Compound, Space group, Functional, Remark, Result
Ti₆RuRh₅, Immm, r2SCAN, elastically unstable, elastic constant (C44) 57.3 GPa; elastic constant (C55) -6.7 GPa; elastic constant (C66) 64.0 GPa
Pd₂IrTe₄, C2/m, r2SCAN, elastically unstable, elastic constant (C11) 135 GPa; elastic constant (C12) 77.6 GPa; elastic constant (C13) 58.5 GPa; elastic constant (C22) 142 GPa; elastic constant (C23) 75.6 GPa; elastic constant (C33) 142 GPa
sodalite-type Ca₄Al₆O₁₃, -, r2SCAN, -, elastic constant (C11) 141 GPa; elastic constant (C12) 80.9 GPa; elastic constant (C44) 39.4 GPa
AlTaS₄, P2/m, r²SCAN+rVV10, -, elastic constant (C11) 138 GPa; elastic constant (C12) 33.1 GPa; elastic constant (C13) 9.3 GPa; elastic constant (C22) 169 GPa; elastic constant (C23) 9.8 GPa; elastic constant (C33) 36.4 GPa
Rh₂Se₃, Pbcn, r2SCAN, -, elastic constant (C11) 240 GPa; elastic constant (C12) 74.6 GPa; elastic constant (C13) 71.4 GPa; elastic constant (C22) 224 GPa; elastic constant (C23) 115 GPa; elastic constant (C33) 220 GPa
GdCoC₂, Amm2, r2SCAN, -, elastic constant (C44) 146 GPa; elastic constant (C55) 82.6 GPa; elastic constant (C66) 83.7 GPa
CoV₂S₄, C2/m, r2SCAN, -, elastic constant (C46) 2.9 GPa
CsLiN₂H₄S₂O₆, P1̄, r2SCAN, -, elastic constant (C44) 6.1 GPa; elastic constant (C55) 13.6 GPa; elastic constant (C66) 12.8 GPa; elastic constant (C14) 0.7 GPa; elastic constant (C15) 1.9 GPa; elastic constant (C16) -0.4 GPa
Ag4ZnIn2, C2/m, r2SCAN, -, elastic constant (C11) 85.2 GPa; elastic constant (C12) 65.6 GPa; elastic constant (C13) 71.7 GPa; elastic constant (C22) 113 GPa; elastic constant (C23) 63.6 GPa; elastic constant (C33) 112 GPa
TaSe₃, Pmmn, r²SCAN+rVV10, elastically unstable, elastic constant (C11) 172 GPa; elastic constant (C12) 42.8 GPa; elastic constant (C13) 10.1 GPa; elastic constant (C22) 149 GPa; elastic constant (C23) 16.0 GPa; elastic constant (C33) 38.3 GPa
Y₂Ag₃SbSe₆, C2/m, r2SCAN, -, elastic constant (C44) 21.6 GPa; elastic constant (C55) 22.9 GPa; elastic constant (C66) 19.3 GPa; elastic constant (C15) 8.3 GPa; elastic constant (C25) 1.6 GPa; elastic constant (C35) 10.0 GPa
Sr₃LaPd₄, P4/mmm, r2SCAN, -, elastic constant (C11) 88.9 GPa; elastic constant (C12) 31.2 GPa; elastic constant (C13) 28.6 GPa; elastic constant (C33) 86.6 GPa; elastic constant (C44) 15.3 GPa; elastic constant (C66) 18.2 GPa
Y6C2NS3, C2/m, r2SCAN, -, elastic constant (C11) 244 GPa; elastic constant (C12) 49.5 GPa; elastic constant (C13) 53.3 GPa; elastic constant (C22) 224 GPa; elastic constant (C23) 78.1 GPa; elastic constant (C33) 216 GPa
FeSn₃, I4₁/acd, r2SCAN, -, elastic constant (C11) 119 GPa; elastic constant (C12) 31.5 GPa; elastic constant (C13) 27.2 GPa; elastic constant (C33) 115 GPa; elastic constant (C44) 23.5 GPa; elastic constant (C66) 48.6 GPa
SrCoRuO5, C2/c, r²SCAN+U, elastically unstable, elastic constant (C11) 168 GPa; elastic constant (C12) 79.5 GPa; elastic constant (C13) 68.5 GPa; elastic constant (C22) 255 GPa; elastic constant (C23) 95.7 GPa; elastic constant (C33) 227 GPa
CaNb₂O₃(PO₄)₂, C2/c, r2SCAN, -, elastic constant (C11) 265 GPa; elastic constant (C12) 55.0 GPa; elastic constant (C13) 65.3 GPa; elastic constant (C22) 140 GPa; elastic constant (C23) 44.8 GPa; elastic constant (C33) 162 GPa
Sr11LaFe6Mo6O36, P1, r²SCAN+U, -, elastic constant (C45) 2.3 GPa; elastic constant (C46) 18.7 GPa; elastic constant (C56) -4.0 GPa
Ca₄Hf₄O₁₁, Pm, r2SCAN, -, elastic constant (C46) -1.1 GPa
AgCr₄SnSe₈, F4̄3m, r2SCAN, -, elastic constant (C11) 86.6 GPa; elastic constant (C12) 57.2 GPa; elastic constant (C44) 27.0 GPa
Ba₃Pt₂O₉, R3̄c, r2SCAN, -, elastic constant (C11) 156 GPa; elastic constant (C12) 64.9 GPa; elastic constant (C13) 49.1 GPa; elastic constant (C33) 133 GPa; elastic constant (C44) 25.8 GPa; elastic constant (C14) -0.8 GPa
Fe₁₂P₅, R32, r2SCAN, -, elastic constant (C11) 278 GPa; elastic constant (C12) 113 GPa; elastic constant (C13) 125 GPa; elastic constant (C33) 256 GPa; elastic constant (C44) 98.7 GPa; elastic constant (C14) -6.2 GPa
Ba2Fe3O8, P-1, r²SCAN+U, -, elastic constant (C11) 169 GPa; elastic constant (C12) 89.3 GPa; elastic constant (C13) 56.6 GPa; elastic constant (C22) 147 GPa; elastic constant (C23) 59.8 GPa; elastic constant (C33) 129 GPa
PdGeTe₃, C2/m, r²SCAN+rVV10, -, elastic constant (C11) 32.4 GPa; elastic constant (C12) 12.5 GPa; elastic constant (C13) 13.1 GPa; elastic constant (C22) 102 GPa; elastic constant (C23) 18.6 GPa; elastic constant (C33) 28.4 GPa
Y₂CoRuZn, Imm2, r2SCAN, -, elastic constant (C11) 155 GPa; elastic constant (C12) 55.2 GPa; elastic constant (C13) 92.0 GPa; elastic constant (C22) 129 GPa; elastic constant (C23) 74.0 GPa; elastic constant (C33) 152 GPa